Formula  Symmetry  System  Theory  Remark  Defect formation energy [eV]
Ga4PAs2Sb  Amm2  point defect V_As^×, relative to the pure elements, supercell of 32 atoms  AM05  doubtful: it includes the strain energy of another functional's geometry  2.33